{"compound": "interstitial Ca in borosilicate glass at 4 B : 15 Si", "system": "mean over cells' lowest sites", "method": "r2SCAN+rVV10 on r2SCAN geometries", "remark": "not checked against measurements; the glass is a bond-switching model", "(2+/0) level relative to the valence band maximum [eV]": 3.53}
{"compound": "tetragonal BaTiO3", "space_group": "P4mm", "system": "interstitial Au", "method": "HSE", "remark": "the perfect host is probably unstable at 0 K; a lower state may be missing; spin-orbit coupling matters here, and is left out; less sure for a partly filled d or f shell; the host's gap is unsure; this method missed its lab check", "(3+/+) level relative to the valence band maximum [eV]": 2.31, "(3+/+) level's depth below the conduction band minimum [eV]": 1.04}
{"compound": "cubic Dy2O3", "space_group": "Ia-3, #206", "system": "Ni at the Dy position, on the 8a site with 6 O neighbours at a mean 2.28 Å", "method": "HSE", "remark": "less sure for a partly filled d or f shell; the host's gap may be too narrow; this method missed its lab check", "(+/0) level relative to the valence band maximum [eV]": 1.15, "(+/0) level's depth below the conduction band minimum [eV]": 4.31, "(0/−) level relative to the valence band maximum [eV]": 1.43, "(0/−) level's depth below the conduction band minimum [eV]": 4.03, "(−/2−) level relative to the valence band maximum [eV]": 5.04, "(−/2−) level's depth below the conduction band minimum [eV]": 0.42}
{"compound": "GaN", "system": "complex formed by Mg at the Ga position and Zn at the Ga position, net spin 2 μB at charge 0 and 1 μB at charge -1", "method": "r²SCAN", "remark": "depends on the cell's size; this method missed its lab check", "(0/−) level relative to the valence band maximum [eV]": 0.16, "(0/−) level's depth below the conduction band minimum [eV]": 2.21}
{"compound": "α-quartz SiO2", "space_group": "P3221", "system": "interstitial B, net spin 0 μB at charge +1 and 1 μB at charge 0, in a metastable form at charge +1", "method": "r²SCAN", "remark": "one charge is never the lowest (negative U); this method missed its lab check", "(+/0) level relative to the valence band maximum [eV]": 3.73, "(+/0) level's depth below the conduction band minimum [eV]": 2.88}
{"compound": "Ni_S in free-standing monolayer 1T-SnS2", "method": "dielectric-dependent range-separated hybrid r2SCAN", "remark": "the defect holds the carrier little better than the perfect sheet does; the same atoms are lower as another defect; a charge is only barely stable; such values missed their lab check", "(2+/+) level relative to the valence band maximum [eV]": 0.67, "(2+/+) level's depth below the conduction band minimum [eV]": 2.91, "ε(+2/+1) vs. vacuum [eV]": -7.35}
{"compound": "polar orthorhombic HfO2", "space_group": "Pca21, #29", "system": "Sc at the Hf position, net spin 1 μB at charge 0 and 0 μB at charge -1", "method": "DD-r2SCAN", "remark": "the same atoms are lower as another defect", "(0/−) level relative to the valence band maximum [eV]": 1.17, "(0/−) level's depth below the conduction band minimum [eV]": 5.70}
{"compound": "hexagonal La2O3", "system": "Co at the La position", "method": "r2SCAN with HSE06 band edges", "remark": "less sure for a partly filled d or f shell; r2SCAN misplaces the host's 4f levels; the carriers may be the host's own; a charge may not be stable; the host's gap may be too narrow; this method missed its lab check", "(4+/3+) level relative to the valence band maximum [eV]": 0.69, "(4+/3+) level's depth below the conduction band minimum [eV]": 4.60}
{"compound": "an extra Ag atom in amorphous Zn2SiO4", "system": "mean over cells' lowest sites", "method": "r²SCAN", "remark": "not checked against measurements; a learned potential made the glass; a charge between them is left out, as it didn't stay on the guest", "(+/−) level relative to the valence band maximum [eV]": 2.60}
{"compound": "zinc-blende ZnSe", "space_group": "F-43m", "system": "interstitial K", "method": "HSE06 + a hydrogenic model with r2SCAN's band mass", "remark": "a lower state may be missing; the host's gap may be too narrow; this method missed its lab check", "(+/0) level relative to the valence band maximum [eV]": 2.40, "(+/0) level's depth below the conduction band minimum [eV]": 0.02}
{"compound": "MgZn7Se8", "space_group": "F-43m", "system": "interstitial C, an ordered alloy", "method": "HSE", "remark": "a lower state may be missing; a charge may not be stable; the host's gap may be too narrow; this method missed its lab check", "(3+/2+) level relative to the valence band maximum [eV]": 0.17, "(3+/2+) level's depth below the conduction band minimum [eV]": 2.32, "(−/2−) level relative to the valence band maximum [eV]": 2.49, "(−/2−) level's depth below the conduction band minimum [eV]": 0.00}
{"compound": "Si2CN4", "space_group": "Aea2", "system": "Pb on C's site", "method": "DD-RSH-CAM", "remark": "spin-orbit coupling matters here, and is left out; a lower state may be missing; a charge may not be stable; the carriers may be the host's own", "(3−/4−) level relative to the valence band maximum [eV]": 6.84, "(3−/4−) level's depth below the conduction band minimum [eV]": 0.62}
{"compound": "cubic C", "space_group": "Fd-3m, #227", "system": "Pt on a lattice site, net spin 0 μB at charge 0 and 1 μB at charge -1, in a metastable form at charge -1", "method": "HISS", "remark": "the spin is unsure; this method missed its lab check", "(0/−) level relative to the valence band maximum [eV]": 4.37, "(0/−) level's depth below the conduction band minimum [eV]": 1.65}
{"compound": "interstitial Ni in densified vitreous SiO2", "system": "mean over cells' lowest sites", "method": "PBEsol on r2SCAN geometries", "remark": "not checked against measurements; the glass is a bond-switching model", "(2+/+) level relative to the valence band maximum [eV]": 1.16}
{"compound": "t-O2Zr", "system": "Y at the Zr position", "method": "r2SCAN with HSE06 band edges", "remark": "less sure for a partly filled d or f shell; the host's gap may be too narrow; the carriers probably lie mostly on the host's atoms; this method missed its lab check", "(+/−) level relative to the valence band maximum [eV]": 1.36, "(+/−) level's depth below the conduction band minimum [eV]": 4.34}
{"compound": "monoclinic GaInO4Zn", "space_group": "P2/m, #10", "system": "complex formed by antisite Ga on the Zn sublattice and W at the In position, with its cations ordered, on the In site with 6 O neighbours at a mean 2.19 Å, net spin 1 μB at charge +3 and 2 μB at charge +2", "method": "HSE", "remark": "the pair isn't bound at some charges", "(3+/2+) level relative to the valence band maximum [eV]": 2.35, "(3+/2+) level's depth below the conduction band minimum [eV]": 0.67}